DFT results

Q: What does MACE-MPA-0 (machine-learned potential) give for Ca2Ru3O8 [C2/m]?
A: The bulk modulus B_0 is 116 GPa.

Q: What does TM give for CN₃NbZr₃ [Amm2, orthorhombic]?
A: The formation energy per atom is -1.52 eV/atom.

Q: What does HSE06+D3(BJ) give for P₂S₂Se [R3̄m, rhombohedral]?
A: The formation energy per atom is 0.07 eV/atom.

Q: What does DFT (LDA) give for FeGe₂MnY [I4̄m2, tetragonal] (-0.75% biaxial strain in the (001) plane)?
A: The density of states within about 0.2 eV of the Fermi energy is 0.523 states/eV per atom, the spin polarisation near the Fermi level is -18.42 %, the largest local magnetic moment (spin contribution) is 2.076 μB, the MAE (positive for easy axis) is 0.099 meV atom⁻¹, the volumetric magnetocrystalline anisotropy K_mc (positive for easy axis, negative for easy plane) is 1.037 MJ/m³ and the orbital magnetic moment of the most magnetic element is 0.028 μB.

Q: What does DFT-PBEsol give for MgMnSe₂ [P4̄m2, tetragonal] (at 3 GPa)?
A: The largest local magnetic moment (spin contribution) is 4.242 μB, the MAE (positive for easy axis) is 0.031 meV atom⁻¹, the volumetric magnetocrystalline anisotropy K_mc (positive for easy axis, negative for easy plane) is 0.205 MJ/m³ and the orbital magnetic moment of the most magnetic element is 0.013 μB.

Task: estimate the DFT-r2SCAN result for Ag₃Cu₄Sn₃ [P3m1, trigonal] (-4.5% biaxial strain in the (0001) plane).
Answer: density of states within about 0.2 eV of the Fermi energy 0.347 states/eV per atom, elastic strain energy 26.49 meV atom⁻¹ and avg. in-plane stress (+ = tension) -5.189 GPa

Task: estimate the PET-MAD-S 1.6 (machine-learned potential) result for Cd₂MgS₄Zn [P4̄2m, tetragonal].
Answer: formation energy per atom -1.08 eV/atom

Task: estimate the r²SCAN+rVV10 result for TcOF4 [C2/c].
Answer: mass per unit volume 3.962 g/cm3, mean nearest-neighbor separation 1.779 angstrom, cell parameter a 18.04 angstrom, b 5.467 angstrom, c lattice constant 14.14 angstrom and angle β between the conventional lattice vectors a and c 114.1 degrees
Measurements on TcOF4 (P63/m) find a density of 3.42 g/cm³ (single crystal, trimeric form, X-ray density, X-ray diffraction).